## H-terminated Si(110) (one H per top-layer Si atom), reaction Si-H* + MoOCl4 → Si-Cl* + MoHOCl3, supercell area 1.25 nm², p_gas = 10 Pa
transition-state theory on HSE06-D3(BJ)//r²SCAN+rVV10 results
remark: r2SCAN+rVV10 missed its lab check on sticking probabilities; an electron probably moves on adsorption; its electronic state is in doubt; the path was followed in a higher electronic state; with estimated vibrations
log10 of the net rate per site in s⁻¹, ignoring competing reactions (150 °C): -7.7
log10 of the net rate per site in s⁻¹, ignoring competing reactions (250 °C): -6.3
log10 of the net rate per site in s⁻¹, ignoring competing reactions (350 °C): -5.4
log10 of the net rate per site in s⁻¹, ignoring competing reactions (450 °C): -4.7

## bare W(110), reaction Hf(MeCp)2Me(OMe) → C14H19HfO* + H* (by C-H scission; Hf(MeCp)2Me(OMe) = methoxo(methyl)bis(methylcyclopentadienyl)hafnium) at a full inhibitor layer of butanethiol (bound by BuSH → C4H9S* + ½ H2; 6.1 per nm²), less one molecule per cell,, 1.48 nm² cell, gas at 10 Pa
transition-state theory on optB88-vdW//r²SCAN+rVV10 results
remark: not checked against measurements; an unconfirmed saddle; assumes that the H is carried off; the reference layer relaxed to a lower form; with estimated vibrations
log10 of the net rate per site in s⁻¹, ignoring competing reactions (150 °C): -17.7
log10 of the net rate per site in s⁻¹, ignoring competing reactions (250 °C): -15.2
log10 of the net rate per site in s⁻¹, ignoring competing reactions (350 °C): -13.4